Calculated properties

K2C8Br (R-3m) was studied in r²SCAN, where its shear modulus μ equals 49 GPa and its E-modulus equals 119 GPa.
rhombohedral Cu6Cd3Sb4Se12 (R3, no. 146) was studied in r²SCAN, where its shear modulus μ equals 20 GPa and its E-modulus equals 52 GPa.